compound & symmetry & case & theory & maximum long-time d-shell magnetic moment in the paramagnetic phase [Bohr magnetons] & max. d-shell μ$_{inst}$ [Bohr magnetons] \\
\hline
Li2ScMnSe4 & P2/m & neutral Se vacancy (next to 3 Li, 2 Mn and 1 Sc), 32-atom cell & PBEsol+DMFT & 4.441 & 4.488 \\
FeMoBaP$_{2}$ & I$\bar{4}$m2 & (100) surface plane, film 5.8 angstroms in thickness & PBEsol+DMFT & 2.118 & 2.443 \\
AlTi$_{3}$Mg$_{2}$S$_{8}$ & R$\bar{3}$m & Al$_\text{Ti}$ (q = 0) defect, supercell of 28 atoms & PBEsol+DMFT & 0.816 & 1.546 \\
PdCs$_{2}$H$_{4}$ & I4/mmm & - & PBEsol+DMFT & 0.000 & 0.656 \\
CaCrMnP2 & I-4m2 & Sr substituting for Ca, 1 in 5 & PBEsol+DMFT & 1.566 & 2.382 \\
Zn$_{2}$NiFe & P4mm & Os$_\text{Fe}$ defect, sublattice concentration 1/8 & PBEsol+DMFT & 2.198 & 2.520 \\
CoGdC & P4$_{2}$/mmc & - & PBEsol+DMFT & 0.620 & 1.528 \\
nickel & - & As$_\text{Ni}$ defect, sublattice concentration 1/27 & PBEsol+DMFT & 0.309 & 1.042 \\